Simulation summary

| Compound | Symmetry | Method | Remark | Result |
|---|---|---|---|---|
| AlSc2Y3N6 | P4/mmm, tetragonal | HSE12 | without LO-TO splitting | ω_max(Γ) 808 cm⁻¹ |
| NbTa | Fd-3m, cubic | MACE-MPA-0 (machine-learned potential) | - | E_f 0.00 eV/atom |